1. rhombohedral AlF3, Mo substitutional on Al: DD-RSH-CAM d_NN(Mo–F) at q = +3 1.77 Å, magnitude of the Mo displacement from its lattice site for defect charge +3 0.00 Å, d_NN(Mo–F) at q = +2 1.79 Å, magnitude of the Mo displacement from its lattice site for defect charge +2 0.01 Å, d_NN(Mo–F) at q = +1 1.91 Å, magnitude of the Mo displacement from its lattice site for defect charge +1 0.00 Å
2. C54 TiSi2(001) / 7 atomic planes of N-terminated rock-salt TaN(111) / C54 TiSi2(001) junction, in bottom-up order, commensurate supercell of 3:7:3 surface cells, at most 0.4% strain, close-packed directions of adjacent crystals misoriented by 18° then 18°, a shortest and c longest: RPBE (remark: the same calculation in r2SCAN missed its lab check; an idealized interface) work of adhesion at the upper TaN/TiSi2 interface 0.83 J/m²
3. H at the Σ17 (410)[001] symmetric tilt grain boundary in fcc Cu, interstitial, 1.26 solute atoms/nm²: PBEsol + Landauer transport (remark: the same calculation in r2SCAN missed its lab check on pure metals' clean boundaries; may not be converged) Δγ_GB (specific resistance change from the clean GB) 0.020 fΩ m², specific resistance (resistance × area) 0.148 fΩ m², mean electron reflection probability 14.4 %, Landauer conductance divided by cross-sectional area 0.9741 ×10¹⁵ S/m²
4. HfBr4 adsorbed on Si-terminated HfSi(210) (axes b < c < a): detailed balance with unit sticking on r2SCAN+rVV10//rev-vdW-DF2 (remark: the same calculation in rev-vdW-DF2 missed its lab check on binding energies) base-10 logarithm of the desorption rate constant in s⁻¹ at 200 °C -13.0, base-10 logarithm of the desorption rate constant in s⁻¹ at 300 °C -7.7, base-10 logarithm of the desorption rate constant in s⁻¹ at 400 °C -4.0